Computed values

We ran HSE06 ΔSCF on r2SCAN+rVV10 geometries on an O atom (bonded to C, and to Si of the surface) of intact adsorbed acetic acid on (2×2) adatom and rest-atom reconstruction of bare Si(111) (coverage 0.65 × 10¹⁴ cm⁻²) (remark: the real surface's full reconstruction is left out; at best metastable, as a reacted form is lower; a bond of the surface opens) and found that its core-level O 1s binding energy (from the vacuum level of the adsorbate-free surface, calibrated to one measured line) is 536.08 eV.

When the reaction NiCl2* + H* → NiCl* + HCl* on Ni/Si-terminated NiSi(111) precovered with 2.6 H per nm² (1.16 nm² cell) is calculated with harmonic transition-state theory on rev-vdW-DF2 (remark: this method missed its lab check on clean surfaces' barriers; the layer rearranges into a higher form than its reference, and a lower one may exist; the barrier may be too low, as DFT didn't follow the whole path), the log10 of the backward rate constant in s⁻¹ (300 °C, per site at unit coverages) is 10.9.

When a Si atom (bonded to 4 N at 1.72 to 1.78 Å; 2.7 Å from the defect's centre; 3.8 Å into the amorphous Si3N4 from the interface) at an N vacancy (charge +1; 1.6 Å into the amorphous Si3N4 from the interface) in a stack of Si$_3$N$_4$/Si(001) is calculated with PBEsol ΔSCF on HSE06 geometries (remark: atoms' shifts narrowly missed their lab check; one small model of the interface; the frozen core made Si's shifts 12% too large in test molecules), the core-level Si 2p binding-energy shift (relative to the same atom without the defect) is 0.49 eV, the initial-state part of the Si 2p shift (relative to the same atom without the defect) is 0.55 eV and the final-state (screening) part of the Si 2p shift (relative to the same atom without the defect) is -0.06 eV.

We ran HISS on interstitial H in amorphous In2O3 (in cells of 150 atoms) (150-atom sample no. 3) (remark: a learned potential made the glass; the activation energy is too high, to judge by measurements on In-Ga-Zn oxides) and found that its long-range migration barrier from the deepest site (charge +1) is 1.38 eV.